With DD-PBE0 on HSE06 geometries, we obtain for Mn on Ga's site next to interstitial F in wurtzite GaN (P63mc) (charge +1, spin 1, about Cs symmetry, nucleus: Mn with 1 F at 1.85 Å and 4 N at 1.87 to 1.91 Å, part of the defect and with the most spin) (remark: transition-metal guests' couplings missed their lab check; may be spin-contaminated; the orbital term is left out, and may be large) an isotropic hyperfine constant a of ⁵⁵Mn of -84.2 MHz and a ⁵⁵Mn anisotropic hyperfine coupling b (A∥ = a + 2b) of 7.53 MHz.